## AgCu2(0001) surface in No. 151, 13.0 Å film
r²SCAN+SOC results
remark: doubtful
workfunction: 4.65 eV

## Ca2MgRh3, (10-10) film, about 10 Å thick (on the ordered crystal's own axes), with La for the outermost Ca
vdW-DF3-opt1 results
workfunction: 3.07 eV

## HgBi2 in P-3m1, (10-10) surface, 7.8 Å film
r2SCAN results
workfunction: 4.23 eV

## ordered LaPd2In0.5Al0.5(10-10) surface in No. 164, 11.7 Å film
r²SCAN+rVV10 results
workfunction: 3.37 eV

## Hf2TaSSe5, nanosheet
LDA results
remark: doubtful
workfunction: 5.16 eV

## RuNiCuAl2 in I4mm, (110) surface, 8.4 Å film
HISS results
workfunction: 4.94 eV

## CoGa2(1 0 0) surface in No. 139, 5.9 Å film
PBEsol results
workfunction: 4.57 eV

## RuIr(0 0 1) surface in No. 51, 14.1 Å film
PBEsol results
workfunction: 5.45 eV